ordered Li₂MgSi₀.₅Sn₀.₅ (space group Cmm2, no. 35) | PBEsol | ΔHf -0.32 eV atom⁻¹